Calculated properties

When FeCo3 (P4/mmm) (+1% biaxial strain in the (001) plane) is calculated with DFT (PBEsol), the out-of-plane strain normal to (001) is -1.257 %.
We ran PBE+D3 on cubic CdF₂ ((111) plane strained biaxially by +0.8%) and found that its strain energy is 0.555 meV per atom and its mean in-plane stress (negative in compression) is 0.805 GPa.